thermal ALD of Ru on the Ru(10-11) surface from bis(ethylcyclopentadienyl)ruthenium(II) and CH3OH, doses: 10 Pa for 2 s then 100 Pa for 10 s, with 5 s purges / a mean-field microkinetic model on optB88-vdW//rev-vdW-DF2 (worse than guessing on published processes) (remark: this model missed its lab check; the model has no sink for the precursor's carbon, so any that stays limits growth; no growth of Ru, with solid C favoured; that may be false, as this functional puts deposition too far uphill) / net Ru growth per cycle (100 °C) 0.00 atoms/nm² / net Ru growth per cycle (200 °C) 0.00 atoms/nm² / net Ru growth per cycle (300 °C) 0.00 atoms/nm² / net Ru growth per cycle (400 °C) 0.00 atoms/nm²